Computed values

Q: What does DFT-r2SCAN give for Zr2HfSiO8 in I-4, tetragonal?
A: The harmonic mean of the directional hole effective masses is 2.183 mₑ and the energy of mixing ΔE_mix (reference states: ZrHfO4 and ZrSiO4, both in space group I41/a) is -2.043 meV atom⁻¹.

Q: What does DFT (LDA) give for PbSn4S5 in I4, tetragonal?
A: The harmonic mean of the directional hole effective masses is 0.215 mₑ.

Q: What does DFT-PBEsol give for Bi2SnO5 in Cmc21, orthorhombic (remark: doubtful)?
A: The harmonic mean of the directional hole effective masses is 1.678 mₑ.

Q: What does DFT-PBEsol give for Cu2Al2Se2TeS in P1, triclinic?
A: The harmonic mean of the directional hole effective masses is 0.337 mₑ, the Hill shear modulus is 29.26 GPa, the Young's modulus (Voigt–Reuss–Hill average) is 77.30 GPa, the highest zone-center phonon frequency of the computed cell is 392.6 1/cm, the energy of mixing ΔE_mix (reference states: CuAlSeTe and CuAlSeS, both in space group Cc) is 16.92 meV atom⁻¹ and the ν_VRH is 0.321.